crystal, case, functional, remark, quadrupole coupling C_Q of ¹¹⁵In [MHz], field-gradient asymmetry η
InGaZnO₄ in a low-density amorphous state at 5.53 g/cm³, "In atom (with a share of the trapped electrons; neighbours O at 2.06, 2.13, 2.29 and 2.40 Å; nearest metal In at 2.76 Å; 2.03 Å from the defect) at an O vacancy (charge 0; the missing O was bonded to 4 In; nearest metals In at 2.0 Å, In at 2.1 Å, In at 2.5 Å, In at 2.5 Å and Ga at 3.5 Å)", HSE06 on r2SCAN geometries, "such values missed their lab check, which had only other elements; a learned potential made the glass; the sign means little, as η is near 1", -282, 0.99